Q: What does r2SCAN give for a Ga atom (neighbours O at 1.84, 1.84 and 1.94 Å; H at 1.54 Å; nearest metal Ga at 2.96 Å; 1.54 Å from the defect) at an O vacancy holding one H (charge -1; as H on metal; the missing O was bonded to 3 Ga; nearest metals Ga at 1.8 Å, Ga at 1.8 Å, Ga at 1.9 Å, Zn at 3.6 Å and Ga at 3.6 Å) in amorphous Ga-Zn oxide (Ga:Zn = 5:1) (remark: not checked against measurements; a learned potential made the glass; metals trap two of the electrons; without the cell's charged background, about 0.2 eV higher per unit of positive charge; with the core hole its sign may differ)?
A: The initial-state chemical shift of the Ga 1s binding energy from its mean in the defect-free film is -0.29 eV and the Ga 1s BE shift (initial state only, same atom, defective minus pristine) is -0.34 eV.

Task: estimate the r2SCAN result for a Ga atom (bonded to 5 O; to 4 O without the defect; 3.90 Å from the defect) at interstitial H (charge -1; as H on metal; nearest metals Ga at 1.6 Å, Ga at 1.8 Å, Ga at 3.3 Å, Ga at 3.3 Å and Ga at 3.4 Å) in amorphous Ga2O3 (remark: not checked against measurements; a learned potential made the glass; usually not the lowest form at this charge; without the cell's charged background, about 0.2 eV higher per unit of positive charge; with the core hole its sign may differ).
Answer: initial-state chemical shift of the Ga 1s binding energy from its mean in the defect-free film -0.27 eV and Ga 1s BE shift (initial state only, same atom, defective minus pristine) -0.32 eV

Task: estimate the r2SCAN result for a Ga atom (bonded to 4 O; 2.99 Å from the defect) at an O vacancy holding one H (charge -1; as H on metal; the missing O was bonded to 3 In; nearest metals In at 1.8 Å, In at 2.3 Å, In at 2.5 Å, Zn at 2.9 Å and Ga at 3.0 Å) in In-Ga-Zn oxide (amorphous, 2:3:1 metal atomic ratio) (remark: not checked against measurements; a learned potential made the glass; metals trap two of the electrons, and in HSE06 such forms are almost never as stable as charge +1; without the cell's charged background, about 0.2 eV higher per unit of positive charge; with the core hole its sign may differ).
Answer: initial-state chemical shift of the Ga 1s binding energy from its mean in the defect-free film -0.58 eV and Ga 1s BE shift (initial state only, same atom, defective minus pristine) 0.09 eV

Task: estimate the r2SCAN result for a Ga atom (bonded to 4 O; 2.83 Å from the defect) at interstitial H (charge +1; as a hydroxyl; nearest metals Ga at 2.5 Å, In at 2.6 Å, Ga at 2.7 Å, Ga at 2.8 Å and In at 3.2 Å) in amorphous In-Ga mixed oxide with a molar In-to-Ga ratio of 1:2 (remark: not checked against measurements; a learned potential made the glass; without the cell's charged background, about 0.2 eV higher per unit of positive charge; with the core hole its sign may differ).
Answer: initial-state chemical shift of the Ga 1s binding energy from its mean in the defect-free film 0.51 eV and Ga 1s BE shift (initial state only, same atom, defective minus pristine) 0.13 eV

Q: What does r2SCAN give for a Ga atom (neighbours O at 1.77, 1.87, 1.88 and 2.06 Å; nearest metal Ga at 2.95 Å; 2.31 Å from the defect) at an O vacancy (charge +2; the missing O was bonded to 1 In and 2 Ga; nearest metals Ga at 2.1 Å, Ga at 2.3 Å, In at 2.4 Å, Ga at 3.1 Å and Ga at 3.2 Å) in amorphous In-Ga oxide (In:Ga = 1:5) (remark: not checked against measurements; a learned potential made the glass; includes a lasting rearrangement of the glass; without the cell's charged background, about 0.2 eV higher per unit of positive charge; with the core hole its sign may differ)?
A: The initial-state chemical shift of the Ga 1s binding energy from its mean in the defect-free film is 0.18 eV and the Ga 1s BE shift (initial state only, same atom, defective minus pristine) is 0.68 eV.

Task: estimate the r2SCAN result for a Ga atom (bonded to 4 O; 3.27 Å from the defect) at interstitial H (charge -1; as H on metal; nearest metals Ga at 1.6 Å, Ga at 2.7 Å, Zn at 3.0 Å, Zn at 3.0 Å and Ga at 3.1 Å) in amorphous Ga-Zn oxide (Ga:Zn = 2:1) (remark: not checked against measurements; a learned potential made the glass; usually not the lowest form at this charge; without the cell's charged background, about 0.2 eV higher per unit of positive charge; with the core hole its sign may differ).
Answer: initial-state chemical shift of the Ga 1s binding energy from its mean in the defect-free film -0.46 eV and Ga 1s BE shift (initial state only, same atom, defective minus pristine) -0.10 eV

Task: estimate the r2SCAN result for a Ga atom (bonded to 4 O; 2.55 Å from the defect) at interstitial H (charge -1; as H on metal; nearest metals Zn at 1.7 Å, Ga at 1.9 Å, Zn at 2.4 Å, Ga at 2.5 Å and In at 3.4 Å) in In-Ga-Zn oxide (amorphous, 1:2:1 metal atomic ratio) (remark: not checked against measurements; a learned potential made the glass; usually not the lowest form at this charge; without the cell's charged background, about 0.2 eV higher per unit of positive charge; with the core hole its sign may differ).
Answer: initial-state chemical shift of the Ga 1s binding energy from its mean in the defect-free film -0.02 eV and Ga 1s BE shift (initial state only, same atom, defective minus pristine) 0.08 eV